Simulation summary

crystal & symmetry & case & method & remark & result \\
\hline
gallium zinc oxide (amorphous, 2 Ga per 1 Zn) & - & Ga atom (neighbours O at 1.95, 1.95, 1.96 and 1.99 Å; H at 1.69 Å; nearest metal Ga at 2.67 Å; 1.69 Å from the defect) at an O vacancy with one H 2.0 Å away (charge -1; as H on metal; the missing O was bonded to 2 Ga and 2 Zn; the metals nearest to the vacant site are Ga at 1.5 Å, Zn at 1.6 Å, Ga at 2.0 Å, Zn at 2.7 Å and Zn at 2.8 Å) & r2SCAN meta-GGA & not checked against measurements; a learned potential made the glass; metals trap two of the electrons; without the cell's charged background, about 0.2 eV higher per unit of positive charge; with the core hole its sign may differ & Ga 1s XPS binding energy shift (initial-state approximation) referenced to the mean of all Ga sites in the defect-free film -0.06 eV; Ga 1s binding energy shift in the initial-state approximation, relative to the same atom without the defect -0.14 eV \\
Cu & Fm-3m & Ca migration by the vacancy mechanism, on Cu's site, paired with a vacancy of Cu & optB86b-vdW on r2SCAN geometries & the same calculation in r2SCAN missed its lab check on differences between solutes & E$_{a}$ for diffusion, equilibrium c$_{v}$ 1.31 eV; E$_{a}$ for diffusion at constant c$_{v}$ 0.17 eV \\
amorphous-phase Ta$_{2}$O$_{5}$ & - & one triplet O2 molecule, diffusion bottleneck in a single cell, its center 2.19 Å from the closest atom of the guest-free glass, closest contact d(O···O) = 2.29 Å & rev-vdW-DF2 on r2SCAN+rVV10 geometries & not checked against measurements; a learned potential made the glass; bonds of the glass change; the search can miss sites where the gas takes an electron or reacts; the gas only turns or shifts at the saddle; the top is approximate, as no saddle converged & permeation energy barrier ΔE$_{perm}$ (top of the easiest pathway through the glass, with the free gas as zero) 2.15 eV; percolation barrier for diffusion through the glass, measured from the deepest site 1.97 eV \\
tantalum(III) nitride & P-62m, No. 189 & interstitial Ir diffusion & r2SCAN meta-GGA & not checked against measurements & migration energy along [001] 3.12 eV; upper bound on the migration barrier for three-dimensional diffusion 3.96 eV \\